Calculated properties

| formula | case | method | remark | core-hole screening contribution to the N 1s BE shift relative to the substrate signal [eV] |
|---|---|---|---|---|
| GaN(0001), with OH on three in four of the top Ga atoms and H2O on the rest | N atom (in C6H8N, which has no bond to the surface; bonded to 3 H and C; donating 3 H bonds to O) of reacted aniline (turned into C6H8N (with H from the slab, with no bond to the surface)), coverage 0.95 per nm² | r²SCAN ΔSCF on r²SCAN+rVV10 geometries | its lab check passed, but had no case like this; the slab has an unscreened polarization field; the surface is metastable, as it has a lower form; other products may be lower | 1.94 |